Computed values

At the transition-state theory on r2SCAN+rVV10 level, (cyclopentadienyl)tris(dimethylamido)hafnium adsorbed on a full inhibitor layer of pivalic acid (bound by tBuCOOH → C5H9O2* + ½ H2; 3.8 per nm²) on clean Ru(0001) surface (1.57 nm² periodic slab, gas held at 10 Pa) (remark: not checked against measurements; with estimated vibrations) shows a common logarithm of the fraction of sites occupied by the intact molecule at equilibrium at 250 °C, disregarding reactions of -10.0.
According to transition-state theory on HSE06-D3(BJ)//r2SCAN+rVV10, MoF6 adsorbed on a full inhibitor layer of butylphosphonic acid (bound by BuPO3H2 + OH* → PC4H10O3* + H2O; 3.4 per nm²), less one molecule per cell, on amorphous SiO2 with 4.1 OH/nm² (1.45 nm² periodic slab, gas held at 10 Pa) (remark: not checked against measurements; one patch of a glass that a learned potential made; the slab has a lower form; with estimated vibrations) has a common logarithm of the fraction of sites occupied by the intact molecule at equilibrium at 400 °C, disregarding reactions of -7.1.